First-principles data

- HfPtZn intermetallic (#63): DFT-r2SCAN bulk modulus B 172 GPa
- YMg<sub>4</sub>Pd intermetallic (#51): DFT-r2SCAN bulk modulus B 53 GPa
- K<sub>2</sub>Se<sub>2</sub>O<sub>7</sub> (#15): DFT-r2SCAN bulk modulus B 26 GPa
- lead indium sulfide PbIn<sub>2</sub>S<sub>4</sub> (#62): r²SCAN+rVV10 bulk modulus B 70 GPa
- Tb<sub>3</sub>Ir<sub>3</sub>Ga<sub>8</sub> intermetallic (#71): DFT-r2SCAN bulk modulus B 111 GPa
- HgGe15Si16S48 (P1): r²SCAN+D4 bulk modulus B 18 GPa
- niobium molybdenum boride Nb<sub>2</sub>MoB<sub>2</sub> (#127): DFT-PBEsol bulk modulus B 280 GPa
- tin iodide SnI<sub>4</sub> (#14): r²SCAN+rVV10 bulk modulus B 8 GPa [experimental value: SnI4 (Pa-3): bulk modulus 7.9 GPa (298 K, isothermal)]
- V<sub>15</sub>MnSi<sub>8</sub>O<sub>56</sub> (#146): DFT-r2SCAN bulk modulus B 69 GPa
- La3Co (Pnma): DFT-PBEsol bulk modulus B 39 GPa
- CaB<sub>2</sub>C<sub>6</sub> (#38): r²SCAN+rVV10 bulk modulus B 144 GPa
- rubidium zirconium telluride Rb<sub>2</sub>Zr<sub>3</sub>Te<sub>6</sub> (#12): DFT-r2SCAN bulk modulus B 29 GPa
- Zr<sub>2</sub>NiGa<sub>3</sub> intermetallic (#8): DFT-r2SCAN bulk modulus B 133 GPa
- Na2Si2O5 (Pna21): DFT-r2SCAN bulk modulus B 42 GPa
- lithium neodymium ruthenium oxide LiNd<sub>2</sub>RuO<sub>6</sub> (#14): DFT-r2SCAN bulk modulus B 122 GPa
- YNi2Si (Pnma): DFT-PBEsol bulk modulus B 142 GPa